[DFT-r2SCAN] Na4TiO4 (P-1): electron effective mass = 0.63 m0
[DFT-r2SCAN] La3Pd4 (Cmcm): resistivity × MFP, worst axis = 27.5 ×10⁻¹⁶ Ω m²
[DFT-r2SCAN] Sr2Bi2O5 (Ima2): average Bader volume of Sr = 17.8 Å³, average Bader volume of Bi = 20.9 Å³, average Bader volume of O = 16.7 Å³
[DFT-r2SCAN] U6Fe16Si7C (Fm-3m): U magnetic moment = -1.78 μB, C magnetic moment = 0.27 μB